Computed values

| formula | symmetry | functional | remark | magnetic moment per atom [Bohr magnetons per atom] |
|---|---|---|---|---|
| Ga1 S3 Tm4 | I4/mmm, #139 | r²SCAN+rVV10 | 4f moments left out | 0.00 |